At the HSE06 level, IrPt₃ [Pmmm] (remark: doubtful: it includes the strain energy of another functional's geometry) shows an enthalpy of formation of 0.05 eV per atom.
At the rVV10 level, TlPbFCl2 [P21/m] shows an enthalpy of formation of -1.58 eV per atom.